Computed values

When Ta2W2Nb intermetallic in I4mm, #107 is calculated with PET-OMAD-S (machine-learned potential) (remark: without LO-TO splitting), the top optical phonon is 209 cm⁻¹.

We ran r²SCAN+rVV10 on Ge2S3Se in Pm (on the lattice of Hf2S3Se) and found that its lowest optical phonon at the zone centre (negative if imaginary) is 86.56 cm⁻¹.

We ran DFT (r2SCAN) on Mg2CdSe2Te in Cmc21, #36 (-3% strain applied along the [100] axis) and found that its lattice constant a is 12.74 Å, its lattice constant b is 7.630 Å, its lattice constant c is 7.138 Å, its density is 4.274 g/cm³, its mean distance to the nearest neighbour is 2.618 Å and its shortest distance from Mg to its first shell of neighbours is 2.569 Å.

We ran DFT (r2SCAN) on CaAuAs (calcium gold arsenide) in P-6m2, #187 (remark: doubtful: it includes the strain energy of another functional's geometry) and found that its energy relative to the P63mc structure is 40.09 meV/atom.

We ran DFT-PBEsol on ordered Hg0.2Zn0.8S0.8Se0.2 in Imm2, #44 and found that its lowest optical phonon at the zone centre (negative if imaginary) is 30.93 cm⁻¹.

When GaAl2P3 (gallium aluminum phosphide) in I-4m2, #119 (ε_biax = -1% in the (001) plane) is calculated with DFT (r2SCAN), the strain normal to the (001) plane is 0.939 %.

We ran r²SCAN+rVV10 on ordered PbSnSe1.5Te0.5 in Cm, #8 and found that its volume is 29.2 Å³ per atom.

We ran AM05 on Hf4AlAsN2 in P-6m2, #187 and found that its density of states within about 0.2 eV of the Fermi level is 0.328 states/eV per atom.